First-principles data

| crystal | space group | system | method | ¹⁷O HFC principal value Aii (lowest in magnitude) [MHz] | ¹⁷O principal hyperfine coupling constant (middle by magnitude) [MHz] | ¹⁷O HFC principal value Aii (greatest in magnitude) [MHz] | core-polarization contribution to the ¹⁷O isotropic hyperfine coupling constant [MHz] |
|---|---|---|---|---|---|---|---|
| θ-alumina | C2/m, no. 12 | F(O)-F(O) complex, charge -1, spin 1/2, on the O site with 3 Al at a mean 1.83 Å and the O site with 3 Al at a mean 1.79 Å, about C1 symmetry, nucleus: O with 4 Al at 1.79 to 2.04 Å, 3.08 Å from the atom with the most spin | HSE06 | -50.4 | -50.6 | -66.7 | 3.40 |
| monoclinic hafnium oxide | - | Rh(Hf), charge +1, spin 1, about C1 symmetry, nucleus: O with 1 Rh at 2.03 Å and 3 Hf at 2.17 to 2.30 Å, 2.03 Å from the atom with the most spin | HSE06 | -1.50 | -3.20 | 5.34 | 2.17 |
| monoclinic ZrO2 | P21/c | Cl on O's site next to interstitial H, charge -1, spin 1/2, on the O site with 3 Zr at a mean 2.09 Å, about C1 symmetry, nucleus: O with 4 Zr at 2.14 to 2.23 Å, 2.17 Å from the atom with the most spin | HSE06 | 2.72 | 4.19 | -5.25 | 0.73 |